PET-OMAD-S (machine-learned potential) gives WPtNi2Al4 (R3m) (uniaxial strain ε = +0.75% along [11-20]) an elastic strain energy of 0.245 meV atom⁻¹ and a σ_uniaxial (tensile > 0) of 0.699 GPa. r2SCAN+D3(BJ) predicts that Pt5PdS12 (C2/m) (+0.8% uniaxial strain along [100]) has a longest Pd–X distance (X = first-shell neighbor) of 2.395 Å and a strain averaged over the two transverse directions of -0.290 %. DFT-PBEsol predicts that anti-CdCl2-type cesium oxide (R-3m) (under biaxial strain of +1.5% in the (0001) plane) (remark: doubtful) has a lattice constant c of 20.40 Å and a strain along the (0001) plane normal of -1.201 %. When unstrained Cs2O (anti-CdCl2 type, R-3m) is measured, a = 4.256, c = 18.99 Å (single crystal, single-crystal X-ray diffraction). PET-OMat-S+D3(BJ) (machine-learned potential) gives CS2 (Cmce) (+1.5% biaxial strain in the (010) plane) an average volume per atom of 26.3 Å³ per atom. optPBE-vdW predicts that Pt2NiAl3 (P4/mmm) has a mean density of states in a window of roughly ±0.2 eV centred on EF of 0.361 states/eV per atom. DFT-PBEsol predicts that NaBaHgBi (F-43m) (under biaxial strain of +1% in the (111) plane) (remark: doubtful) has an effective mass of electrons of 0.16 m₀. SevenNet-l3i5 (machine-learned potential) gives Cs2LiInCl6 (Fm-3m) an enthalpy of formation of -1.69 eV/atom. rigid-ion Morse (force field) predicts that ordered Ba0.5Sr0.5TiO3 (P4/mmm) (under biaxial strain of -0.8% in the (001) plane) has an elastic strain energy of 1.153 meV atom⁻¹ and an average of the two in-plane principal stresses (tension taken as positive) of -1.930 GPa. SCAN+rVV10 gives Ba3V2O7 (I4/mmm) (treated as non-magnetic) a mean density of states in a window of roughly ±0.4 eV centred on EF of 0.359 states/eV per atom. vdW-DF-C09 predicts that Na2YSbTe4 (P2/m) (remark: doubtful: it includes the strain energy of another functional's geometry) has an enthalpy of formation of -0.93 eV/atom. MACE-MPA-0 (machine-learned potential) gives ordered Sn0.5Si6.5C (P-42m) a second-order elastic constant C44 of 43.11 GPa, a Poisson's ratio (Voigt–Reuss–Hill average) of 0.316, an estimated Vickers hardness (empirical correlation) of 4.847 GPa, a polycrystalline P-wave velocity of 6.399 km s⁻¹, an aggregate shear-wave velocity VS of 3.322 km s⁻¹ and a θD from the mean sound velocity of 421.4 K. B1WC gives CsNiRhCl6 (P-31m) (+4.5% shear strain between [11-20] and [1-100]) a largest local spin magnetic moment μ_spin of 1.437 μB.